First-principles data

Compound & Symmetry & Method & Calculated G0W0 band gap without excitonic effects [eV] \\
\hline
orthorhombic dicalcium germanide & Pnma, no. 62 & G0W0@r2SCAN, before the exciton & 0.95 \\
triclinic SrWN₃ & P1, no. 1 & G0W0@r2SCAN, before the exciton & 1.99 \\
monoclinic Y₂P₄O₁₃ & C2/c, no. 15 & G0W0@r2SCAN, before the exciton & 8.91 \\
monoclinic Li₆Ti₂O₇ & C2/c, no. 15 & G0W0@r2SCAN, before the exciton & 5.42 \\